First-principles data

- Ca9 Ge3 N2 [P-3m1, No. 164]: r2SCAN meta-GGA (remark: has imaginary modes; without LO-TO splitting) highest zone-center phonon frequency 467 cm⁻¹
- Sr2CaO3 [Fddd], electrons: r²SCAN with spin–orbit coupling Seebeck coefficient at 300 K (doping 1e+18 per cm³) -522 μV/K, Seebeck coefficient at 300 K (doping 1e+19 per cm³) -325 μV/K, Seebeck coefficient at 300 K (doping 1e+20 per cm³) -145 μV/K, Seebeck coefficient at 300 K (doping 1e+21 per cm³) -37 μV/K
- Sc6As5S [C2/m]: r2SCAN meta-GGA nearest neighbours (Sc–As) 2.71 Å, nearest neighbours (Sc–S) 2.71 Å
- Bi2 O6 S1 [C2/c, No. 15], holes: r²SCAN with spin–orbit coupling Seebeck coefficient at 600 K (doping 1e+18 per cm³) 701 μV/K, Seebeck coefficient at 600 K (doping 1e+19 per cm³) 503 μV/K, Seebeck coefficient at 600 K (doping 1e+20 per cm³) 306 μV/K, Seebeck coefficient at 600 K (doping 1e+21 per cm³) 125 μV/K